DFT results

Q: What does PBEsol give for a tetragonal MoCrAl(110) slab [I4mm, no. 107] (4.3 Å slab) (remark: doubtful)?
A: The surface energy σ is 2.35 J m⁻².

Task: estimate the PBE result for the (11-20) surface of A-type Y2O3 [P-3m1] (5.5 Å film).
Answer: surface energy σ 1.47 J m⁻²
Experiment gives Y2O3 (cubic, Ia-3) a mean surface energy of 1.66 J/m² (surface enthalpy).

Task: estimate the PBEsol result for a hexagonal TaMoC2(11-20) slab [P-6m2, no. 187] (8.9 Å slab).
Answer: surface energy σ 3.30 J m⁻²

Task: estimate the PET-OMat-S (machine-learned potential) result for an orthorhombic ThWB4(010) slab [Cmmm, no. 65] (9.6 Å slab).
Answer: surface energy σ 2.04 J m⁻²

Q: What does r2SCAN give for a tetragonal SrAuSi3(100) slab [I4mm, no. 107] (6.6 Å slab)?
A: The surface energy σ is 0.79 J m⁻².

Q: What does r2SCAN give for the (100) surface of orthorhombic tellurium (Te) [Cmmm, no. 65] (11.3 Å slab) (remark: doubtful: it includes the strain energy of another functional's geometry)?
A: The surface energy σ is 0.24 J m⁻².

Q: What does PET-MAD-S 1.6 (machine-learned potential) give for the (11-20) surface of AlGaN2 [P3m1] (7.9 Å film)?
A: The surface energy σ is 2.18 J m⁻².

Q: What does r2SCAN give for the (11-20) surface of CuCrS2 [R3m] (6.9 Å film) (remark: doubtful: it includes the strain energy of another functional's geometry)?
A: The surface energy σ is 0.78 J m⁻².

Q: What does r2SCAN give for an orthorhombic zinc silicon nitride(100) slab [Pna2_1, no. 33] (5.2 Å slab)?
A: The surface energy σ is 1.91 J m⁻².

Q: What does PBE+D2 give for a FeB-type titanium monosilicide(100) slab (6.5 Å slab) (remark: doubtful: it includes the strain energy of another functional's geometry)?
A: The surface energy σ is 2.77 J m⁻².

Q: What does rigid-ion Morse (force field) give for the (001) surface of tetragonal barium orthostannate (Ba2SnO4) [I4/mmm, no. 139] (13.4 Å slab)?
A: The surface energy σ is 0.62 J m⁻².

Q: What does MACE-MPA-0 (machine-learned potential) give for the (100) surface of rutile GeO2 [P42/mnm] (11.2 Å film)?
A: The surface energy σ is 0.90 J m⁻².

Q: What does PBE give for the (11-20) surface of rhombohedral scandium aluminate (ScAlO3) [R3c, no. 161] (7.6 Å slab)?
A: The surface energy σ is 1.42 J m⁻².

Task: estimate the PET-OMat-S (machine-learned potential) result for a beta1-trinickel silicide(111) slab (6.0 Å slab).
Answer: surface energy σ 1.86 J m⁻²

Task: estimate the SevenNet-0 (machine-learned potential) result for a trigonal LaAl2Pb2(10-11) slab [P-3m1, no. 164] (3.6 Å slab).
Answer: surface energy σ 0.59 J m⁻²

Q: What does PBE give for the (100) surface of ZrTiSi2 [Pmn21] (5.6 Å film)?
A: The surface energy σ is 1.81 J m⁻².